Simulation summary

diffusion Monte Carlo on cohesion (with LDA's fixed nodes) gives SrCaSi (Pnma) a cohesive energy by diffusion Monte Carlo of 3.17 eV per atom.